DFT results

Q: What does DFT-r2SCAN give for TaO2Br in P6/mmm, no. 191?
A: The bulk modulus is 31 GPa.

Task: estimate the DFT-r2SCAN result for LiCaSb (100) in Pnma, no. 62.
Answer: surface energy 0.77 J/m2

Q: What does DFT-r2SCAN give for V2O5 in P4?
A: The electronic permittivity by r2SCAN is 5.57.
In experiments on V2O5 (Pmmn), the electronic permittivity is 4.

Task: estimate the r²SCAN+rVV10 result for Cs4OF2 in Cmmm, no. 65.
Answer: density 4.69 g/cm³, energy above competing phases 1 meV/atom and cohesive energy 3.28 eV/atom

Task: estimate the DFT-HSE06 result for TiGe2O6 in P42/mnm (temperature: 300, grain: 20).
Answer: lattice thermal conductivity in its best direction at 300 K by the Boltzmann equation in HSE06 21.30 W/(m K), mean lattice thermal conductivity with one isotope of each element at 300 K by the Boltzmann equation in HSE06 18.34 W/(m K), share of the heat-carrying phonons' scattering that is by four-phonon collisions at 300 K by the Boltzmann equation in HSE06 4.3 %, free path beyond which half of the heat is carried at 300 K by the Boltzmann equation in HSE06 48.7 nm, lattice thermal conductivity along a at 300 K by the Boltzmann equation in HSE06 16.20 W/(m K) and lattice thermal conductivity along b at 300 K by the Boltzmann equation in HSE06 16.20 W/(m K)

Q: What does DFT-r2SCAN give for CdGa4ON4 in R3m, no. 160 (temperature: 300)?
A: The lattice thermal conductivity along c at 300 K by the Boltzmann equation in r2SCAN is 17.67 W/(m K).

Q: What does r²SCAN+rVV10 give for Ta2Ru4CdSn in P4/mmm, no. 123?
A: The net magnetic moment is 0.00 μB/atom.

Q: What does Boltzmann equation in PET-MAD, on a structure that the potential relaxed and DFT didn't give for Ag2BaLa2Te5 in P21/c, no. 14 (temperature: 300)?
A: The share of the lattice thermal conductivity that is tunnelling between modes at 300 K by the Boltzmann equation in a learned potential is 23.38 %, the share of the heat-carrying phonons' scattering that is by four-phonon collisions at 300 K by the Boltzmann equation in a learned potential is 6.1 %, the free path beyond which half of the heat is carried at 300 K by the Boltzmann equation in a learned potential is 22.9 nm, the lattice thermal conductivity along a at 300 K by the Boltzmann equation in a learned potential is 0.54 W/(m K), the lattice thermal conductivity along b at 300 K by the Boltzmann equation in a learned potential is 0.69 W/(m K) and the lattice thermal conductivity along c at 300 K by the Boltzmann equation in a learned potential is 0.85 W/(m K).

Q: What does DFT-r2SCAN give for PtO2 in Fd-3m?
A: The volume is 13.9 Å³/atom.

Q: What does DFT-r2SCAN give for LiCoB4 in Pbam, no. 55?
A: The shear modulus is 132 GPa and the Young's modulus is 321 GPa.

Q: What does DFT-r2SCAN give for ZnAl3SiAs5 in R3m, no. 160?
A: The shear modulus is 39 GPa and the Young's modulus is 98 GPa.

Task: estimate the G0W0@r²SCAN result for SbAs7Cl20 in P1, no. 1.
Answer: theoretical excess of the least direct gap over the band gap by G0W0, before the exciton 0.00 eV

Task: estimate the r²SCAN+rVV10 result for KLi2Al3AsP3 in Imm2.
Answer: bulk modulus 48 GPa

Task: estimate the DFT-r2SCAN result for NdCrBeB3 (201) in Cmmm, no. 65.
Answer: surface energy 1.93 J/m2

Q: What does r²SCAN+rVV10 give for Mg2ScS3 (0001) in P63/mmc, no. 194?
A: The surface energy is 1.29 J/m2.

Task: estimate the DFT-r2SCAN result for MgOsSe4 in Pna21, no. 33.
Answer: net magnetic moment 0.00 μB/atom

Task: estimate the DFT-r2SCAN result for CsCu3S3 in Pm-3n, no. 223.
Answer: net magnetic moment 0.00 μB/atom

Q: What does DFT-r2SCAN give for RuPtAl2 in P4/mmm, no. 123?
A: The formation energy is -1.01 eV/atom.

Task: estimate the DFT-HSE06 result for Li5Nb5WO18 in P1.
Answer: theoretical band gap with spin-orbit coupling 5.38 eV, density 4.68 g/cm³ and energy above competing phases 44 meV/atom

Task: estimate the DFT-HSE06 result for Ba2HfTiO6 in Fm-3m, no. 225.
Answer: theoretical least direct gap 3.99 eV

Task: estimate the DFT-r2SCAN result for Zn7Ga24O4N26 in Imm2.
Answer: volume 12.9 Å³/atom

Task: estimate the DFT-r2SCAN result for Zr2Nb6In in I4/mmm, no. 139.
Answer: density 8.07 g/cm³, energy above competing phases 36 meV/atom, cohesive energy 5.90 eV/atom and states at Fermi level 1.20 per eV per atom

Task: estimate the r²SCAN+rVV10 result for Ta9As in Cmcm, no. 63.
Answer: net magnetic moment 0.00 μB/atom

Q: What does optB86b-vdW give for NdMgSb2 in Pbcm, no. 57?
A: The density is 6.32 g/cm³, the energy above competing phases is 23 meV/atom and the states at Fermi level is 0.17 per eV per atom.